Si(111), with one OH on each top Si atom, etch step (*Si)3Si(OH) + HF(g) → (*Si)3SiF + H2O(g) (HF replacing OH), 1.15 nm² surface cell by r²SCAN+rVV10 (remark: this method missed its lab check on barriers) => intrinsic activation energy (relative to the adsorbed reactant) 0.81 eV, transition-state energy relative to the separated reactants 0.01 eV, activation energy of the reverse reaction, measured from the adsorbed products 0.65 eV
SiO<sub>2</sub>(101) surface (α-cristobalite) bearing 4.9 OH/nm² as single silanols, reaction O-WF5* + SiH4 → O-WHF4* + SiH3F (ligand swap with a co-reactant; following O-H* + WF6 → O-WF5* + HF; the grafted W is bonded to one O of the surface), 1.63 nm² surface cell by r²SCAN+rVV10 (remark: not checked against measurements) => activation barrier from the adsorbed state 1.02 eV, transition-state energy relative to the separated reactants 0.74 eV, reverse reaction barrier relative to the adsorbed product state 0.57 eV, ΔE‡_overall, largest rise from any state to a subsequent one, desorption step included 1.02 eV
Si0.5Ge0.5(100)-(2×1), with one H on each dimer atom, etch step (*Ge)2(*SiH)GeF + HF(g) + H2O(g) → (*Ge)2GeF2 + *SiH2 + H2O(g) (HF breaking the Ge-Si dimer bond, with H2O as the proton's relay), 1.22 nm² cell by rev-vdW-DF2//r²SCAN+rVV10 (remark: r2SCAN+rVV10 missed its lab check on barriers; one random arrangement of the alloy) => intrinsic activation energy (relative to the adsorbed reactant) 1.45 eV, transition-state energy relative to the separated reactants 0.54 eV, activation energy of the reverse reaction, measured from the adsorbed products 1.50 eV
clean TiN(100) surface, reaction Mo(NMe2)4 → C8H23MoN4* + H* (by C-H scission, on the surface's metal atoms; Mo(NMe2)4 = tetrakis(dimethylamido)molybdenum) at a full inhibitor layer of butanethiol (bound by BuSH → C4H9S* + ½ H2; 5.6 per nm²), less one molecule per cell,, 1.78 nm² supercell by r²SCAN+rVV10 (remark: not checked against measurements; from a constrained structure, not a true saddle; its electronic state is in doubt; the inhibitors move aside, over an unknown barrier; the reference layer relaxed to a lower form) => E<sub>a</sub> from the adsorbed state 3.84 eV